Within r²SCAN, Pd12In3Ga in P4/mmm is found to have a free-carrier plasma energy without interband screening of 4.68 eV, a minimum unscreened ħω_p over polarizations of 4.26 eV, a localised surface plasmon Q factor (−ε1/ε2) for 633 nm light of 0.38, a solar absorptance of an opaque sample of 37 %, a luminous transmittance T_lum for a 10 nm thin film of 19 % and a hyperbolic window width of 0.00 eV.

Ti2Nb2C3 in C2/m was studied in r²SCAN, where its absolute value of the nuclear quadrupole coupling constant of niobium equals 68.4 MHz and its highest-frequency Nb NQR line equals 11.3 MHz.

Ta9Nb2 in C2/m was studied in r²SCAN, where its average volume per atom equals 18.1 Å3/atom.

Within r²SCAN, Sm3WO6(BO3) in P63 is found to have a conduction-band effective mass of 3.10 m_0.

Within r2SCAN+rVV10, C8H19AlCl2N2 in P21 is found to have an elastic constant C46 of 0.5 GPa.

Within r2SCAN+U+rVV10 shifted to the HSE06 gap, TiCl2 in Pc is found to have a refractive index in the long-wavelength limit of 2.16, an ε∞ of 4.65, an optical constant n at 589 nm of 2.38, a zero-frequency electronic birefringence Δn(0) of 0.372, a birefringence at 589 nm of 0.752 and an energy at which direct absorption first reaches 1 per micrometre of 1.91 eV.

NbCoRhIr in Pmmm was studied in r²SCAN, where its ⟨q_Bader⟩(Nb) equals 1.49 e, its ⟨q_Bader⟩(Co) equals 0.11 e, its ⟨q_Bader⟩(Rh) equals -0.61 e and its ⟨q_Bader⟩(Ir) equals -0.99 e.

Within r²SCAN, MgAg2Ga in P63/mmc is found to have a per-atom electron population of the occupied Ag(4d) states of 9.8, a normalized first moment of the occupied Ag 4d projected density of states about EF of -5.43 eV, a per-atom electron population of the occupied Ga(4s) states of 1.5, a normalized first moment of the occupied Ga 4s projected density of states about EF of -6.37 eV, a per-atom electron population of the occupied Ga(4p) states of 2.8 and a normalized first moment of the occupied Ga 4p projected density of states about EF of -2.97 eV.